| Crystal | Symmetry | Case | Theory | Remark | Result |
|---|---|---|---|---|---|
| gas-phase reaction Bi(NEtMe)3 → Bi(NHMe)(NEtMe)2 + C2H4 | - | - | ωB97M(2)//PBE0-D3(BJ) | not checked against measurements | activation enthalpy at 298 K (one step) 254.8 kJ/mol |
| aqueous conversion of [Cd(C2H3O2)(H2O)5]⁺ (octahedral, singlet, ligand bound by 1 carboxyl O) to [Cd(C2H3O2)(H2O)4]⁺ (octahedral, singlet, ligand bound by 2 carboxyl O) | - | balanced by liquid water; ligand, in any protonation state: acetate | ωB97M-V/SMD//B3LYP-D4 with 12 explicit outer waters and a learned potential's vibrations | not checked against measurements; unsure by about 10 kJ/mol | standard Gibbs energy change at 25 °C 8.0 kJ/mol |
| Cu(111) (clean surface) | - | C atom (bonded to H and 2 O) of intact adsorbed HCOOH, at a coverage of 1.14/nm² | PBEsol ΔSCF on r²SCAN+rVV10 geometries | not checked against measurements | core-level C 1s binding-energy shift (relative to C bonded to H and 2 O in gaseous HCOOH, after adding the adsorbate-free surface's work function) -3.14 eV |
| hydroxylated α-Al2O3(0001) surface with 15.3 bridging OH groups per nm² | - | band of the bend of OH bonded to two Al (the 4th highest in wavenumber of 4 such; one mode per cell) at the reacting site before the step O-H* + SiMe3Cl → O-SiMe3* + HCl, 1.4 nm² supercell | rev-vdW-DF2 | not checked against measurements; less sure, as it couples to atoms that were held | infrared intensity (per cell, field normal to the surface) 4.3 km/mol |
| AlN | P63mc | ordered alloy with Cd on 1 of 8 Al sites, wurtzite structure, neutral Al7CdN8 cell of symmetry P3m1, in tension along [0001], other stresses relaxed | r2SCAN | - | transverse strain (perpendicular to the load and to [2-1-10], at 1% tensile strain) -0.3 %; transverse strain (perpendicular to the load and to [2-1-10], at 2.5% tensile strain) -0.6 %; transverse strain (perpendicular to the load and to [2-1-10], at 5% tensile strain) -1.1 %; transverse strain (perpendicular to the load and to [2-1-10], at 7.5% tensile strain) -1.4 %; transverse strain (perpendicular to the load and to [2-1-10], at 10% tensile strain) -1.7 %; transverse strain (perpendicular to the load and to [2-1-10], at 12.5% tensile strain) -1.9 % |
| V_O–Al complex (2 Al in place of 2 Hf adjacent to the vacancy) near the HfO2/In3GaZn2O8 interface (both amorphous) | - | at a depth of 0.1 Å in amorphous HfO2 from interface 1 | HSE06 | one site in one model | net spin moment (charge state 0) 0.00 μB |
| an O vacancy holding one H in amorphous In-Ga oxide (In:Ga = 2:1) | - | charge +1, with H bonded to In at 1.77 Å, In at 1.97 Å, and 2.50 Å from the nearest O | r2SCAN | a learned potential made the glass; this method's wavenumbers just missed their lab check | highest harmonic wavenumber of H 1656 cm-1; Bader charge of H -0.39 e |
| bare Ir(111) | - | C atom (bonded to 2 H and 2 C; one of 2 alike) of intact adsorbed (1,3-cyclohexadiene)(methylcyclopentadienyl)iridium, coverage 0.98 per nm² | r²SCAN ΔSCF on r²SCAN+rVV10 geometries | not checked against measurements; partly dissociated, with a bond stretched by over 18%; the hole is probably overscreened in this small cell; a charge-transfer final state, so the main line may lie higher | core-level C 1s binding-energy shift (relative to C bonded to 2 H and 2 C in gaseous Ir(MeCp)(chd), after adding the adsorbate-free surface's work function) 1.15 eV; final-state (screening) part of the C 1s shift (relative to C bonded to 2 H and 2 C in gaseous Ir(MeCp)(chd), after adding the adsorbate-free surface's work function) -1.51 eV |
| gas-phase reaction Ta(NtBu)(OiPr)3 → Ta(NtBu)(OH)(OiPr)2 + propene | - | - | PBE0-D3(BJ) | not checked against measurements | reaction enthalpy at 298 K 82.6 kJ/mol; reaction entropy at 298 K and 1 bar 201 J/(mol K) |
| β-Si3N4 (0001) facet functionalized with NH2 at 6.0/nm² and NH at 6.0/nm² | - | surface N atom (bonded to 2 H and 2 Si; donating 2 H bonds to N; 1.4 Å below the adsorbate-free surface's top heavy atom) beside the adsorbed product of the step N-H* + MoCl5 → N-MoCl4* + HCl, at a coverage of 0.67/nm² | r²SCAN ΔSCF on r²SCAN+rVV10 geometries | its lab check passed, but had no case like this; the product may have lower forms | core-level N 1s binding energy (from the vacuum level of the adsorbate-free surface, calibrated to one measured line) 403.11 eV; core-level N 1s binding-energy shift (relative to the substrate's own line) 2.69 eV; initial-state part of the N 1s shift (relative to the substrate's own line) 2.19 eV; final-state (screening) part of the N 1s shift (relative to the substrate's own line) 0.50 eV |
| reaction Al(acac)(CH3)2* → Al(CH3)2* + acac* on Rh(111) | - | acac: acetylacetonate | rev-vdW-DF2 | this method missed its lab check | energy of the transition state relative to the gas-phase reactant -1.09 eV |
| amorphous In-Zn-O with In:Zn = 2:1 | - | O atom (bonded to 3 In and 1 Zn at 2.01 to 2.50 Å), pristine, quenched model 1 | LAK on r²SCAN geometries | such values missed their lab check; a learned potential made the glass | quadrupole coupling C_Q of ¹⁷O 2.45 MHz |
| a-SiO2 with a surface OH coverage of 4.1 per nm² | - | reaction [C2F3O2]* + Ru(EtCp)2 → EtCp* + [C2F3O2]Ru(EtCp) (Ru(EtCp)2 = bis(ethylcyclopentadienyl)ruthenium) at a full inhibitor layer of CF3COOH (bound by CF3COOH + OH* → C2O2F3* + H2O; 3.4 per nm²), supercell area 1.45 nm², p_gas = 10 Pa | transition-state theory on optB88-vdW//r²SCAN+rVV10 | not checked against measurements; crowded by its periodic images; from a constrained structure, not a true saddle; one patch of a glass that a learned potential made; the slab has a lower form; with estimated vibrations | Arrhenius activation energy of the reaction from the adsorbed state (250 °C) 3.20 eV; log10 of the rate constant of the reaction from the adsorbed state in s⁻¹ (250 °C) -19.7 |
| the gas-phase dissociative electron attachment e⁻ + GaO(OH) → GaO + OH⁻ | - | - | r²SCAN-D4//ωB97X-D3(BJ) | not checked against measurements | thermochemical threshold energy at 0 K 2.03 eV |
| amorphous 1:1:2 indium-gallium-zinc oxide | - | O atom (bonded to 2 In, 1 Ga and 1 Zn at 1.85 to 2.31 Å), pristine, quenched model 1 | r2SCAN | such values missed their lab check; a learned potential made the glass | quadrupole coupling C_Q of ¹⁷O -2.82 MHz; field-gradient asymmetry η 0.73 |
| gas-phase dissociation Ta(OEt)⁺ → Ta⁺ + OEt | - | - | ωB97M-V//ωB97X-D3(BJ) | not checked against measurements; a ground state's spin is unsure; an atom's spin-orbit lowering may be too small; a structure keeps a stray imaginary mode | dissociation energy at 0 K 5.36 eV |
| the gas-phase abstraction Ru(CH2CHCHCH2)(PhEt) + OH → Ru(cyclo[C(CH2CH2)CHCHCHCHCH])(CH2CHCHCH2) + H2O | - | PhEt: ethylbenzene | ωB97X-D3(BJ) | - | reaction entropy at 298 K and 1 bar 10.2 J/(mol K); zero-point contribution to the reaction enthalpy -5.6 kJ/mol |
| gas-phase reaction SeH(NiPr2) → SeH(NHiPr) + propene | - | - | CCSD(T)//PBE0-D3(BJ) | not checked against measurements | activation enthalpy at 298 K (one step) 259.1 kJ/mol |
| cubic strontium titanate | #221 | Al interstitial | HSE06 + a hydrogenic model with r²SCAN's band mass | a lower state may be missing; the host's gap is unsure; this method missed its lab check | transition level above valence band (+3/+2) 3.33 eV; transition level below conduction band (+3/+2) 0.00 eV; transition level above valence band (+2/+1) 3.33 eV; transition level below conduction band (+2/+1) 0.00 eV; transition level above valence band (+1/0) 3.33 eV; transition level below conduction band (+1/0) 0.00 eV |
| W on the Co site at the Σ11 (113)[1-10] symmetric tilt grain boundary in fluorite CoSi2 | - | solute concentration at the boundary of 1 atom/0.94 nm² | RPBE | not checked against measurements | segregation energy from a substitutional site in bulk CoSi2 (negative if bound) (most stable site) -1.65 eV |
| asymmetric GB with boundary planes (-1 3 -1) and (-2 0 1) and misorientation angle 67° in C54-structured TiSi2 | - | axes labelled so that a < b < c | PBEsol + Landauer transport | the same calculation in r2SCAN missed its lab check on pure metals' clean boundaries; a form of nearly equal energy has another resistance | specific resistance 2.03 fΩ m²; mean electron reflection probability (incident from the (-1 3 -1) grain) 55.1 %; mean electron reflection probability (incident from the (-2 0 1) grain) 58.2 %; Landauer conductance per area 0.2788 ×10¹⁵ S/m² |
| the reaction WOBr4* → WOBr3* + Br* on W(110) | - | - | optB88-vdW//rev-vdW-DF2 | the same calculation in rev-vdW-DF2 missed its lab check; no saddle, as the path falls straight to the products; a reactant or product has no intact minimum | energy of the proposed path's top relative to the gas-phase reactant -5.30 eV |
| gas-phase reaction Ti(NMe2)4 + HF → TiF(NMe2)3 + HNMe2 | - | - | PBE0-D3(BJ) | not checked against measurements; the reactants first form a complex; the barrier from the reactants' complex may be much higher | activation enthalpy at 298 K (one step, from separated reactants) -43.6 kJ/mol; activation entropy at 298 K and 1 bar (one step, from separated reactants) -149 J/(mol K) |
| gas-phase reaction In(Me-amd) + H2O → In(OH) + HMe-amd | - | Me-amd: N,N'-dimethylacetamidinato | ωB97M(2)//PBE0-D3(BJ) | not checked against measurements; the saddle lies below the separated products; the reactants first form a complex; the barrier from the reactants' complex may be much higher | activation enthalpy at 298 K (one step, from separated reactants) -22.1 kJ/mol |